DFT results

Ta3NbO10 in P1, -1.5% uniaxial strain along [100] by DFT-r2SCAN → energy difference ΔE with respect to the unstrained lattice 1.574 meV atom⁻¹, σ (uniaxial, tension positive) -2.541 GPa
TaNb3As2P2 in C2, (001) plane strained biaxially by +1.5% by PET-OMat-S (machine-learned potential) → energy difference ΔE with respect to the unstrained lattice 8.916 meV atom⁻¹, mean biaxial stress (tension positive) 5.433 GPa